First-principles data

PET-OMAD-S (machine-learned potential) predicts that intermetallic Ca₃Mg₄Sc in P4/mmm, #123 has a volume of 27.9 Å³ per atom.